DFT results

| Compound | Symmetry | measured | Theory | Remark | Result |
|---|---|---|---|---|---|
| Ca1 Rh5 Zr4 | No. 123 | - | r2SCAN | - | interband part of Im ε(ω) at a photon energy of 0.5 eV 77; interband part of Im ε(ω) at a photon energy of 0.75 eV 48; interband part of Im ε(ω) at a photon energy of 1 eV 29; interband part of Im ε(ω) at a photon energy of 1.25 eV 21; interband part of Im ε(ω) at a photon energy of 1.5 eV 15; interband part of Im ε(ω) at a photon energy of 2 eV 11 |
| Nb1 Pd2 Rh2 | No. 63 | - | r2SCAN | - | 400–700 nm absorption cross section per volume of a sphere in water in the small-particle limit 7.7 μm²/μm³; 700–1350 nm absorption cross section per volume of a sphere in water in the small-particle limit 3.0 μm²/μm³ |
| C₁₃H₁₇FO₃S | No. 4 | - | r2SCAN+rVV10 | - | per-atom electron population of the occupied C(2p) states 2.9; occupied C 2p band center relative to the valence band maximum -4.01 eV; per-atom electron population of the occupied H(1s) states 0.7; occupied H 1s band center relative to the valence band maximum -4.38 eV; per-atom electron population of the occupied O(2p) states 4.7; occupied O 2p band center relative to the valence band maximum -3.34 eV |
| Ge1 O2 | No. 119 | - | r2SCAN | - | per-atom electron population of the occupied Ge(4s) states 0.5; occupied Ge 4s band center relative to the valence band maximum -7.04 eV; per-atom electron population of the occupied Ge(4p) states 0.9; occupied Ge 4p band center relative to the valence band maximum -3.56 eV; per-atom electron population of the occupied O(2p) states 5.0; occupied O 2p band center relative to the valence band maximum -1.74 eV |
| Au3 Mg1 | No. 139 | - | r2SCAN | - | plasma energy ħω_p 6.64 eV; square root of the mean-square Fermi velocity 11.4 ×10⁵ m/s; λ × ρ0 13.2 ×10⁻¹⁶ Ω m²; minimum plasma energy ħω_p 5.58 eV; largest principal plasma frequency 7.12 eV; figure of merit ρλ along the optimal transport axis 11.7 ×10⁻¹⁶ Ω m² |
| Al5 Sc4 Y1 | No. 123 | - | r2SCAN | - | formation energy from the elements -0.5 eV atom⁻¹ |
| Br5 Ca5 Ga1 | No. 12 | - | r2SCAN+rVV10 shifted to the HSE06 gap | - | refractive index in the long-wavelength limit 2.62; ion-clamped dielectric constant 6.85; refractive index at 589 nm 2.56; zero-frequency electronic birefringence Δn(0) 0.112; refractive-index anisotropy at 589 nm 0.045; lowest photon energy with direct absorption coefficient α_dir ≥ 1 μm⁻¹ 1.21 eV |
| Bi1 Cu1 S4 Zr1 | No. 74 | - | r2SCAN | - | conduction-band effective mass 0.41 mₑ |
| Y6Pd5Au | Immm | - | r2SCAN | - | density of states at the Fermi level 0.63 per eV per atom |
| Ca4 La1 Zn5 | No. 123 | - | r2SCAN | - | optical dielectric constant (real part, 633 nm) -4.9; imaginary part of the dielectric function at 633 nm 11 |
| Ag5 Sc6 Sn1 | No. 71 | - | r2SCAN | - | L* value 69; a* coordinate in CIELAB color space 4; CIELAB b* 0.00; chroma C* 4 |
| LaCrGeO5 | Pbam | - | r2SCAN+U | - | per-atom electron population of the occupied Ge(4s) states 0.6; occupied Ge 4s band center relative to the valence band maximum -8.47 eV; per-atom electron population of the occupied Ge(4p) states 1.0; occupied Ge 4p band center relative to the valence band maximum -5.46 eV; per-atom electron population of the occupied O(2p) states 4.9; occupied O 2p band center relative to the valence band maximum -3.47 eV |
| C1 Hf5 N4 | No. 166 | - | r2SCAN | - | optical dielectric constant (real part, 633 nm) -12; imaginary part of the dielectric function at 633 nm 1.8 |
| baddeleyite TiO₂ | - | TiO2 (rutile, P42/mnm): refractive index 2.903 (single crystal, at 589 nm, along c), refractive index 2.5 (at 1000 nm, in the basal plane) | r2SCAN shifted to the HSE06 gap | - | index of refraction along c at a wavelength of 589 nm 2.47; refractive index at 589 nm normal to the bc plane 2.59; refractive index n along [010] at λ = 589 nm 2.61 |
| As1 P2 Te3 Y6 | No. 12 | - | r2SCAN+rVV10 | - | plasma energy ħω_p 3.84 eV; square root of the mean-square Fermi velocity 6.20 ×10⁵ m/s; λ × ρ0 21.4 ×10⁻¹⁶ Ω m²; minimum plasma energy ħω_p 2.64 eV; largest principal plasma frequency 4.32 eV; figure of merit ρλ along the optimal transport axis 16.8 ×10⁻¹⁶ Ω m² |
| N5 Np1 Sr5 | No. 5 | - | r2SCAN | - | net magnetic moment μ 0.0 μ_B/atom |
| Ba1 Cu1 Pd1 Si2 | No. 119 | - | r2SCAN | - | product of resistivity and electron mean free path along the least favourable axis 13.6 ×10⁻¹⁶ Ω m² |
| glaserite-type K₃ErV₂O₈ | No. 164 | - | r2SCAN shifted to the HSE06 gap | - | index of refraction at 589 nm for light polarized perpendicular to the c-axis 1.84; index of refraction along c at a wavelength of 589 nm 1.92 |
| Li2 O7 Os2 Sr1 | No. 139 | - | r2SCAN | - | shortest Os–O bond length 1.88 angstrom; shortest Li–O bond length 2.01 angstrom; shortest Sr–O bond length 2.73 angstrom |
| Co5 Mn6 Pt1 | No. 71 | - | r2SCAN | - | density of states at the Fermi level 0.74 per eV per atom |
| Ir3 Se6 Te2 | No. 148 | - | r2SCAN | - | 400–700 nm absorption cross section per volume of a sphere in water in the small-particle limit 7.4 μm²/μm³; 700–1350 nm absorption cross section per volume of a sphere in water in the small-particle limit 2.6 μm²/μm³ |
| In4 La1 Mg3 | No. 123 | - | r2SCAN | - | average Bader charge of La 1.13 e; average Bader charge of Mg 1.31 e; average Bader charge of In -1.27 e |
| V2GaN | R3m | - | r2SCAN | - | mean imaginary part of the interband dielectric function from 800 to 2500 nm 33 |
| PbCd2F8 | I-42m | - | r2SCAN | - | shortest Pb–F bond length 2.07 angstrom; shortest Cd–F bond length 2.17 angstrom |
| Ag1 Ga2 Mg3 Y3 | No. 189 | - | r2SCAN | metallic, and in good metals electrons carry most of the heat | ratio of bulk to shear moduli (K/G) 1.51; compressional wave velocity 5.05 km s⁻¹; transverse speed of sound 2.99 km s⁻¹; mean sound velocity vm 3.32 km s⁻¹; Debye characteristic temperature 348 K; glass limit of κ_lat 0.77 W/(m K) |
| RbSeO2F | P21/m | - | r2SCAN | - | distance to the convex hull 0.0 meV/atom; energy of cohesion 3.62 eV atom⁻¹; calculated density 3.53 g/cm3 |
| I4 Na1 Np1 | No. 12 | - | r2SCAN+rVV10 shifted to the HSE06 gap | - | refractive index in the long-wavelength limit 2.02; ion-clamped dielectric constant 4.08; refractive index at 589 nm 2.13; zero-frequency electronic birefringence Δn(0) 0.109; refractive-index anisotropy at 589 nm 0.214; lowest photon energy with direct absorption coefficient α_dir ≥ 1 μm⁻¹ 2.69 eV |
| Cr1 Pt1 Rh1 V1 | No. 119 | - | r2SCAN | - | average Bader volume of V 9.7 Å^3; average Bader volume of Cr 10.3 Å^3; average Bader volume of Rh 16.5 Å^3; average Bader volume of Pt 19.1 Å^3 |
| As3 P1 S3 Y8 | No. 166 | - | r2SCAN | - | shortest Y–P bond length 2.77 angstrom; shortest Y–S bond length 2.82 angstrom; shortest Y–As bond length 2.83 angstrom |
| UCuAsN | P4/nmm | - | r2SCAN | - | plasma energy ħω_p 1.60 eV; square root of the mean-square Fermi velocity 2.08 ×10⁵ m/s; λ × ρ0 47.7 ×10⁻¹⁶ Ω m²; minimum plasma energy ħω_p 1.54 eV; largest principal plasma frequency 1.72 eV; figure of merit ρλ along the optimal transport axis 39.5 ×10⁻¹⁶ Ω m² |
| Y8SbP3Te4 | R-3m | - | r2SCAN+rVV10 | - | λ at the reflectance dip 740 nm; reflectivity at the bottom of the spectral dip 20 % |
| Cr1 Sb5 U3 | No. 193 | - | r2SCAN | - | volume per atom 26 Å³/atom |